{"compound": "hydroxylated (-111) surface of monoclinic HfO2 with 2.3 terminal and 2.3 bridging OH groups per nm²", "system": "adsorbed product of the step Fe(CO)5 → Fe(CO)4* + CO, at a coverage of 0.76/nm²", "method": "r²SCAN on r²SCAN+rVV10 geometries", "remark": "the product may have lower forms", "shift of the vacuum level by the adsorbate (relative to the adsorbate-free surface) [eV]": 0.24}
{"compound": "uncovered (111) face of In2O3 in its bixbyite form", "system": "reacted MoF6 (split into F5MoO (with O from the slab, on In) and F (on In)), at a coverage of 0.56/nm²", "method": "r²SCAN on r²SCAN+rVV10 geometries", "remark": "other products may be lower", "shift of the vacuum level by the adsorbate (relative to the adsorbate-free surface) [eV]": 0.26}
{"compound": "hydroxylated anatase TiO2(001) surface (4.7 terminal OH/nm²)", "system": "intact adsorbed HfI4, at a coverage of 0.78/nm²", "method": "r²SCAN on r²SCAN+rVV10 geometries", "remark": "the real surface's full reconstruction is left out", "shift of the vacuum level by the adsorbate (relative to the adsorbate-free surface) [eV]": 0.29}
{"compound": "hydroxylated α-Al2O3(0001) termination with 15.3 μ-OH/nm²", "system": "intact adsorbed benzotriazole, at a coverage of 0.73/nm²", "method": "r²SCAN on r²SCAN+rVV10 geometries", "shift of the vacuum level by the adsorbate (relative to the adsorbate-free surface) [eV]": 0.35}
{"compound": "β-Si3N4(0001) with 6.0 F and 6.0 NH per nm²", "system": "intact adsorbed HfBr4, coverage 0.67 per nm²", "method": "r²SCAN on r²SCAN+rVV10 geometries", "shift of the vacuum level by the adsorbate (relative to the adsorbate-free surface) [eV]": 0.39}
{"compound": "bare GaAs(110)", "system": "intact adsorbed Si(OEt)4, coverage 0.74 per nm²", "method": "r²SCAN on r²SCAN+rVV10 geometries", "shift of the vacuum level by the adsorbate (relative to the adsorbate-free surface) [eV]": -1.35}
{"compound": "clean (100) surface of germanium with p(2×2) ordering of buckled dimers", "system": "intact adsorbed AlMe3, at a coverage of 0.78/nm²", "method": "r²SCAN on r²SCAN+rVV10 geometries", "remark": "at best metastable, as a reacted form is lower", "shift of the vacuum level by the adsorbate (relative to the adsorbate-free surface) [eV]": -0.37}
{"compound": "clean p(2×2)-reconstructed Si0.5Ge0.5(100) surface with asymmetric dimers", "system": "intact adsorbed iPrOH, at a coverage of 0.82/nm²", "method": "r²SCAN on r²SCAN+rVV10 geometries", "remark": "one random arrangement of the alloy", "shift of the vacuum level by the adsorbate (relative to the adsorbate-free surface) [eV]": -0.77}
{"compound": "CH3–Si(111) with 100% coverage of the atop sites", "system": "reacted F2 (split into CH3F (with CH3 from the slab, with no bond to the surface) and F (on Si)), at a coverage of 0.87/nm²", "method": "r²SCAN on r²SCAN+rVV10 geometries", "remark": "other products may be lower", "shift of the vacuum level by the adsorbate (relative to the adsorbate-free surface) [eV]": 0.11}